DFT results

[GGA-PBEsol] GaAl2As2Sb (space group Imm2), +3.6% biaxial strain in the (010) plane: strain-induced change in total energy = 25.59 meV atom⁻¹, average in-plane stress (tensile positive) = 4.459 GPa
[HSE] chalcostibite CuSbS2, biaxially strained by -1% in the (001) plane: theoretical smallest direct gap = 1.704 eV; vs experiment: unstrained CuSbS2 (Pnma): smallest direct gap = 1.6 eV (300 K, optical absorption)
[r²SCAN] hexagonal InNi3 (space group P6_3/mmc), uniaxial strain ε = -0.8% along [1-100] (remark: without LO-TO splitting): ω_max(Γ) = 266 cm^-1
[MACE-MPA-0 (machine-learned potential)] monoclinic Cd4Mg2SeSTe4 (space group Cm): VRH shear modulus G = 12.79 GPa, Young's modulus (Voigt–Reuss–Hill average) = 34.40 GPa, highest Gamma-point phonon wavenumber of the calculated cell = 251.8 cm^-1, ΔE_mix vs. P3m1 MgCd2STe2 and P3m1 MgCd2SeTe2 = -2.072 meV atom⁻¹, Poisson's ratio (Voigt–Reuss–Hill average) = 0.344, longitudinal sound speed in the polycrystalline material = 3.385 km s⁻¹